Relaxed structures from a DFT study of the P vacancy at the P core of the 90° Shockley partial in InP (F-43m)

They can include metastable forms and reference structures, such as a clean host or a free molecule. Learned potentials proposed many of the starting structures, and made any amorphous part.

The defect in the dipole's cell (In288P287, charge -3), relaxed in r2SCAN:
575
Lattice="20.4103 -20.5032 0.021 22.9027 20.5032 -0.0398 0 0 16.707" pbc="T T T"
P 21.223 -17.52 0.02
In 23.616 -16.656 0.02
P 16.287 -14.087 0.02
P 23.516 -14.095 0.011
In 18.701 -13.235 0.017
P 11.417 -10.688 0.027
P 18.676 -10.672 0.012
In 21.09 -9.816 0.008
P 21.137 -7.257 0.006
In 8.947 -6.381 0.024
In 16.329 -6.396 0.003
In 23.55 -6.388 0.003
In 30.705 -6.382 -0.005
P 37.656 -3.867 0.027
P 8.848 -3.822 0.025
P 16.481 -3.841 -0.002
P 23.702 -3.832 0
In 3.962 -2.986 0.016
In 18.93 -2.98 0.005
In 26.124 -2.953 0.001
In 33.05 -2.655 0.037
P 19.367 -0.445 0
In 1.117 0.426 0.015
In 8.188 0.406 0.043
In 21.784 0.439 0
P 22.075 2.993 -0.004
P 36.904 2.962 0.002
In 17.375 3.92 -0.002
In 24.505 3.852 0.005
In 39.3 3.853 -0.017
P 31.9 6.31 0.026
P 24.603 6.414 -0.002
P 17.435 6.464 0
In 27.035 7.242 0.009
In 34.313 7.22 -0.001
In 19.829 7.299 -0.006
P 12.64 9.815 -0.019
P 19.833 9.849 -0.005
P 27.054 9.811 -0.002
In 15.03 10.67 0.009
In 22.232 10.701 -0.01
In 29.479 10.654 0.011
P 14.985 13.213 0.038
P 29.44 13.225 -0.009
P 22.175 13.257 -0.016
In 17.361 14.092 -0.002
In 24.581 14.103 -0.016
P 24.453 16.659 -0.029
In 19.609 17.517 -0.021
P 3.543 -0.445 0.078
In 31.919 3.711 0.062
In 14.537 0.605 0.204
In 12.051 0.603 1.471
P 12.747 -3.725 1.935
In 12.666 -6.307 2.037
P 30.406 -0.509 2.044
P 36.018 -0.429 2.01
In 25.465 0.419 2.029
P 11.424 3.047 2.019
In 6.759 3.905 2.039
In 13.785 3.957 2.048
In 9.071 7.308 2.029
P 17.63 -17.5 2.111
In 20.033 -16.648 2.112
P 19.919 -14.089 2.103
P 27.09 -14.05 2.07
In 15.047 -13.253 2.113
In 22.323 -13.234 2.099
P 15.046 -10.673 2.103
P 22.292 -10.676 2.093
P 29.455 -10.654 2.072
In 10.214 -9.788 2.122
In 17.469 -9.814 2.104
In 24.692 -9.805 2.09
In 31.859 -9.83 2.078
P 24.731 -7.253 2.086
P 31.832 -7.296 2.081
P 10.228 -7.193 2.109
P 17.52 -7.247 2.106
In 19.948 -6.393 2.098
In 27.136 -6.388 2.081
In 34.178 -6.346 2.099
P 5.221 -3.827 2.117
P 20.105 -3.834 2.102
P 27.265 -3.843 2.077
P 34.078 -3.792 2.131
In 22.541 -2.959 2.088
In 29.671 -2.955 2.08
In 15.274 -2.927 2.062
In 36.453 -2.943 2.1
P 15.9 -0.439 2.118
P 22.983 -0.422 2.072
In 4.788 0.43 2.145
In 18.273 0.434 2.108
In 40.866 0.449 2.056
P 33.183 2.799 2.12
P 4.397 2.979 2.083
P 18.505 2.993 2.083
P 25.733 2.98 2.069
In 35.599 3.747 2.089
In 28.213 3.773 2.083
In 20.904 3.861 2.086
P 35.541 6.344 2.082
P 21.003 6.42 2.082
P 28.258 6.358 2.082
P 13.838 6.49 2.077
In 30.703 7.18 2.13
In 16.238 7.297 2.087
In 23.41 7.278 2.085
P 16.231 9.842 2.095
P 23.434 9.84 2.08
P 30.712 9.78 2.095
In 18.625 10.69 2.082
In 25.849 10.688 2.084
P 18.571 13.237 2.079
P 25.808 13.253 2.076
In 20.957 14.101 2.073
In 28.227 14.112 2.082
P 20.831 16.652 2.061
In 23.217 17.512 2.059
P 22.864 20.061 2.06
In 7.642 -2.921 2.151
P 7.242 -0.379 2.262
In 33.342 0.169 2.372
P 12.314 -0.42 3.859
In 37.256 0.437 4.048
In 11.638 -2.888 4.094
P 26.586 -0.439 4.137
P 39.704 -0.419 4.138
In 29.102 0.317 4.113
P 14.922 2.98 4.119
P 7.877 3.109 4.15
In 10.266 3.953 4.117
P 10.259 6.495 4.119
In 19.622 17.535 4.141
P 21.233 -17.516 4.201
In 23.63 -16.658 4.197
P 16.296 -14.087 4.197
P 23.513 -14.102 4.187
In 18.708 -13.236 4.193
In 25.907 -13.238 4.176
P 11.42 -10.697 4.203
P 18.685 -10.675 4.186
P 25.861 -10.687 4.176
In 13.828 -9.777 4.182
In 21.098 -9.819 4.182
In 28.258 -9.839 4.166
P 21.147 -7.261 4.178
P 28.254 -7.305 4.173
P 13.855 -7.188 4.159
In 30.651 -6.486 4.179
In 16.305 -6.364 4.188
In 23.558 -6.387 4.173
In 9.026 -6.252 4.2
P 30.655 -3.983 4.183
P 37.672 -3.86 4.158
P 16.424 -3.799 4.194
P 23.71 -3.835 4.169
P 9.061 -3.642 4.208
In 3.935 -2.997 4.196
In 18.895 -2.959 4.178
In 26.131 -2.963 4.167
P 3.546 -0.451 4.189
P 19.353 -0.426 4.233
In 1.139 0.433 4.174
In 14.71 0.406 4.194
In 21.792 0.437 4.168
P 29.41 2.901 4.175
P 22.094 2.991 4.164
P 36.889 2.987 4.182
In 31.933 3.589 4.244
In 17.31 3.847 4.16
In 24.527 3.844 4.155
In 39.299 3.852 4.163
P 31.915 6.237 4.206
P 17.403 6.407 4.169
P 24.621 6.413 4.162
In 34.307 7.208 4.171
In 12.654 7.321 4.161
In 19.802 7.264 4.168
In 27.051 7.255 4.161
P 19.819 9.82 4.165
P 27.082 9.833 4.164
P 12.635 9.859 4.157
In 15.024 10.714 4.163
In 22.218 10.682 4.168
In 29.51 10.701 4.173
P 22.166 13.239 4.161
P 14.973 13.261 4.159
P 29.508 13.291 4.163
In 17.363 14.099 4.157
In 24.569 14.09 4.162
P 24.434 16.646 4.153
In 32.976 -2.989 4.307
In 8.359 0.59 4.393
P 32.44 -0.54 4.658
In 10.845 0.592 5.659
In 22.528 -2.973 6.248
In 29.599 -2.957 6.249
P 30.212 -0.516 6.232
P 36.258 -0.466 6.188
P 22.949 -0.437 6.246
In 25.38 0.436 6.204
In 40.876 0.442 6.228
P 11.434 3.043 6.178
P 25.714 2.989 6.246
In 20.896 3.843 6.246
In 28.181 3.812 6.234
In 13.823 3.872 6.22
P 13.833 6.429 6.228
In 9.068 7.293 6.221
In 16.221 7.287 6.248
In 23.411 7.261 6.249
P 16.219 9.84 6.247
In 18.62 10.676 6.248
P 18.569 13.225 6.236
P 25.799 13.233 6.247
In 20.955 14.1 6.246
In 28.217 14.085 6.246
P 20.826 16.655 6.234
In 23.215 17.518 6.243
P 22.897 20.073 6.241
P 17.617 -17.508 6.299
In 20.025 -16.657 6.292
P 19.912 -14.097 6.285
P 27.085 -14.062 6.279
In 15.062 -13.236 6.282
In 22.317 -13.244 6.278
P 15.049 -10.662 6.267
P 22.282 -10.685 6.274
P 29.45 -10.668 6.256
In 10.213 -9.789 6.286
In 17.473 -9.817 6.271
In 24.682 -9.814 6.261
In 31.851 -9.839 6.273
P 17.523 -7.255 6.262
P 24.711 -7.265 6.267
P 31.84 -7.309 6.272
P 10.226 -7.195 6.286
In 34.222 -6.454 6.307
In 19.948 -6.401 6.262
In 27.115 -6.409 6.262
In 12.663 -6.308 6.271
P 5.2 -3.86 6.274
P 27.217 -3.871 6.273
P 20.097 -3.846 6.254
P 12.734 -3.721 6.275
In 36.51 -3.011 6.258
In 7.608 -2.931 6.274
In 15.24 -2.911 6.304
P 6.993 -0.439 6.325
In 4.624 0.421 6.315
In 18.114 0.44 6.306
P 4.384 2.981 6.273
P 18.482 2.988 6.252
In 35.629 3.806 6.29
In 6.756 3.891 6.266
P 20.999 6.407 6.253
P 28.245 6.387 6.253
P 35.556 6.382 6.267
In 30.694 7.192 6.264
P 23.43 9.825 6.252
P 30.709 9.788 6.259
In 25.847 10.67 6.251
P 34.173 -3.924 6.357
P 15.651 -0.372 6.418
P 33.232 2.863 6.399
In 33.841 0.321 6.579
P 10.576 -0.439 8.034
In 28.901 0.383 8.18
In 28.275 -9.808 8.342
P 28.296 -7.263 8.348
P 13.885 -7.24 8.335
P 30.761 -3.871 8.342
P 37.684 -3.919 8.342
P 16.473 -3.844 8.348
In 18.92 -2.983 8.348
In 26.065 -2.964 8.333
In 11.264 -2.91 8.268
P 19.354 -0.449 8.34
P 26.44 -0.431 8.336
P 39.766 -0.448 8.341
In 21.766 0.441 8.317
In 37.365 0.402 8.261
P 29.347 2.939 8.342
P 7.936 2.979 8.33
P 22.076 2.991 8.339
P 15.002 3.115 8.333
In 24.509 3.847 8.331
In 10.294 3.898 8.279
In 17.377 3.921 8.342
P 10.255 6.444 8.299
P 24.606 6.41 8.343
P 17.432 6.468 8.339
In 27.037 7.243 8.344
In 12.655 7.263 8.317
In 19.83 7.294 8.341
P 12.643 9.8 8.32
P 19.829 9.845 8.341
P 27.054 9.811 8.345
In 22.231 10.694 8.34
P 29.442 13.215 8.341
P 22.172 13.251 8.337
In 17.377 14.044 8.334
In 24.58 14.096 8.337
P 24.453 16.653 8.331
In 19.628 17.498 8.335
P 21.224 -17.523 8.385
In 23.617 -16.658 8.379
P 16.278 -14.093 8.378
P 23.513 -14.098 8.368
In 18.695 -13.242 8.373
In 25.895 -13.197 8.352
P 11.41 -10.691 8.383
P 18.669 -10.679 8.366
P 25.87 -10.651 8.352
In 13.831 -9.815 8.361
In 21.083 -9.825 8.361
P 21.121 -7.267 8.36
In 8.947 -6.383 8.377
In 16.324 -6.4 8.355
In 23.532 -6.4 8.352
In 30.698 -6.415 8.356
P 8.848 -3.824 8.377
P 23.657 -3.847 8.353
In 3.962 -2.991 8.373
P 3.551 -0.449 8.446
In 1.129 0.425 8.402
In 8.187 0.402 8.397
P 36.883 2.939 8.376
In 31.842 3.703 8.417
In 39.287 3.848 8.354
P 31.88 6.306 8.376
In 34.295 7.216 8.353
In 29.484 10.641 8.354
In 15.033 10.654 8.352
P 14.989 13.195 8.379
In 33.162 -3.075 8.536
In 14.545 0.601 8.552
P 33.911 -0.617 9.136
In 12.057 0.598 9.821
P 35.936 -0.627 10.129
P 12.747 -3.727 10.289
P 29.929 -0.481 10.335
P 27.083 -14.063 10.424
P 22.279 -10.686 10.447
P 29.443 -10.683 10.425
In 31.855 -9.896 10.427
In 24.679 -9.818 10.443
P 31.834 -7.37 10.422
P 24.709 -7.267 10.438
In 19.927 -6.408 10.45
In 27.113 -6.412 10.429
In 12.664 -6.31 10.392
P 27.205 -3.862 10.416
In 36.486 -3.132 10.44
In 22.492 -2.971 10.437
In 29.61 -3.025 10.418
In 15.274 -2.929 10.417
P 22.853 -0.427 10.445
In 25.275 0.457 10.403
P 4.398 2.972 10.439
P 11.426 3.041 10.37
P 18.506 2.993 10.431
P 25.69 2.996 10.435
In 35.516 3.683 10.445
In 28.161 3.818 10.433
In 6.758 3.895 10.393
In 13.788 3.95 10.4
In 20.906 3.855 10.436
P 35.495 6.294 10.436
P 21.003 6.417 10.434
P 28.235 6.389 10.445
P 13.839 6.483 10.428
In 9.065 7.284 10.382
In 16.242 7.284 10.435
In 23.412 7.272 10.434
P 16.233 9.828 10.444
P 23.432 9.835 10.432
In 18.627 10.675 10.436
In 25.849 10.682 10.435
P 18.572 13.224 10.436
P 25.807 13.247 10.43
In 20.958 14.09 10.43
In 28.228 14.105 10.433
P 20.831 16.644 10.426
In 23.217 17.506 10.42
P 22.843 20.054 10.437
P 17.622 -17.512 10.475
In 20.027 -16.654 10.472
P 19.908 -14.098 10.461
In 15.011 -13.287 10.465
In 22.313 -13.243 10.454
P 15.025 -10.701 10.457
In 10.21 -9.791 10.478
In 17.449 -9.835 10.457
P 17.501 -7.265 10.459
P 10.226 -7.196 10.464
In 34.215 -6.537 10.524
P 5.223 -3.833 10.471
P 20.067 -3.848 10.456
In 7.643 -2.925 10.505
P 15.904 -0.441 10.472
In 4.794 0.425 10.508
In 18.279 0.432 10.46
In 40.838 0.438 10.458
In 30.688 7.179 10.482
P 30.708 9.779 10.452
P 7.247 -0.383 10.619
P 33.008 2.854 10.573
P 34.143 -4.015 10.658
In 32.278 0.373 10.843
P 12.32 -0.421 12.212
In 11.641 -2.888 12.448
In 28.794 0.406 12.405
In 36.994 0.388 12.43
In 23.631 -16.664 12.55
P 16.261 -14.122 12.548
P 23.506 -14.11 12.541
In 18.68 -13.26 12.546
In 25.9 -13.251 12.53
P 18.666 -10.697 12.54
P 25.847 -10.703 12.528
In 28.245 -9.87 12.518
In 13.82 -9.79 12.538
In 21.079 -9.835 12.536
P 21.126 -7.277 12.531
P 28.231 -7.337 12.518
P 13.849 -7.199 12.514
In 30.646 -6.596 12.514
In 16.298 -6.373 12.545
In 23.534 -6.402 12.524
P 30.607 -4.09 12.483
P 37.678 -3.889 12.55
P 23.66 -3.849 12.518
In 18.883 -2.964 12.543
In 26.07 -2.984 12.499
P 3.542 -0.455 12.547
P 26.397 -0.438 12.5
P 39.523 -0.438 12.46
In 1.133 0.425 12.538
In 14.716 0.404 12.55
P 29.336 2.927 12.544
P 36.823 2.943 12.523
P 14.923 2.979 12.475
P 22.079 2.993 12.53
P 7.878 3.102 12.504
In 17.314 3.841 12.514
In 39.258 3.814 12.509
In 10.268 3.942 12.471
In 24.506 3.856 12.528
P 17.404 6.402 12.524
P 24.612 6.422 12.526
P 10.257 6.482 12.474
In 34.294 7.191 12.536
In 12.654 7.298 12.518
In 19.803 7.261 12.523
In 27.041 7.265 12.535
P 12.637 9.831 12.517
P 19.817 9.819 12.526
P 27.077 9.84 12.525
In 15.041 10.64 12.546
In 22.218 10.678 12.523
In 29.506 10.704 12.528
P 22.165 13.236 12.52
P 29.508 13.293 12.517
In 17.374 14.065 12.529
In 24.57 14.086 12.517
P 24.435 16.642 12.511
In 19.613 17.531 12.499
P 21.235 -17.524 12.553
P 11.412 -10.711 12.558
In 9.027 -6.253 12.554
P 16.415 -3.806 12.552
P 9.064 -3.643 12.562
In 3.936 -3.002 12.55
P 19.326 -0.429 12.607
In 21.754 0.443 12.571
P 31.878 6.272 12.599
P 15.007 13.173 12.584
In 32.904 -3.136 12.728
In 8.366 0.585 12.747
In 31.858 3.657 12.716
P 32.2 -0.659 13.289
In 10.851 0.59 14.014
P 30.18 -0.651 14.261
In 40.783 0.424 14.549
P 11.435 3.041 14.536
P 17.607 -17.518 14.63
In 20.018 -16.667 14.634
P 19.903 -14.106 14.634
P 27.084 -14.065 14.632
In 15.035 -13.269 14.638
In 22.309 -13.251 14.63
P 15.037 -10.688 14.62
P 22.273 -10.693 14.626
P 29.447 -10.674 14.61
In 31.852 -9.859 14.63
In 10.214 -9.789 14.642
In 17.461 -9.83 14.626
In 24.673 -9.825 14.614
P 17.519 -7.266 14.616
P 24.697 -7.275 14.614
P 31.833 -7.329 14.629
P 10.226 -7.195 14.64
In 19.944 -6.406 14.621
In 27.101 -6.439 14.609
In 12.663 -6.309 14.625
P 5.203 -3.859 14.628
P 27.159 -3.894 14.597
P 20.097 -3.849 14.615
P 12.733 -3.722 14.631
In 29.56 -3.133 14.557
In 22.529 -2.974 14.621
In 36.48 -3.026 14.631
In 7.611 -2.931 14.627
P 36.063 -0.5 14.613
P 22.954 -0.436 14.635
In 25.382 0.446 14.648
P 4.387 2.98 14.625
P 18.478 2.988 14.614
P 25.693 2.997 14.622
In 20.889 3.848 14.614
In 28.153 3.813 14.632
In 6.758 3.889 14.619
In 13.823 3.87 14.578
P 35.528 6.322 14.618
P 13.834 6.426 14.592
P 20.995 6.41 14.613
P 28.238 6.387 14.626
In 9.067 7.287 14.575
In 16.228 7.267 14.615
In 23.405 7.267 14.614
P 16.232 9.814 14.633
P 23.429 9.828 14.611
P 30.702 9.808 14.623
In 18.622 10.68 14.614
In 25.845 10.673 14.612
P 18.57 13.232 14.621
P 25.8 13.235 14.603
In 20.955 14.105 14.603
In 28.217 14.088 14.6
P 20.82 16.662 14.592
In 23.208 17.523 14.594
P 22.836 20.073 14.574
In 34.21 -6.469 14.68
In 15.239 -2.912 14.664
P 6.998 -0.44 14.678
In 4.631 0.42 14.664
In 18.105 0.441 14.682
In 35.557 3.723 14.659
In 30.678 7.222 14.656
P 34.144 -3.936 14.767
P 15.644 -0.372 14.781
P 33.188 2.685 14.79
In 33.599 0.016 15.324
P 10.576 -0.438 16.389
In 11.264 -2.909 16.622
P 26.702 -0.439 16.638
In 10.295 3.904 16.634
In 25.898 -13.192 16.704
P 25.876 -10.645 16.703
In 13.837 -9.811 16.713
In 28.279 -9.794 16.694
P 13.89 -7.237 16.688
P 28.303 -7.247 16.696
P 30.761 -3.836 16.669
P 39.705 -0.437 16.679
In 29.272 0.34 16.659
In 37.272 0.407 16.68
P 29.425 2.922 16.677
P 7.937 2.983 16.685
P 15.001 3.116 16.692
P 10.256 6.451 16.656
In 12.654 7.275 16.678
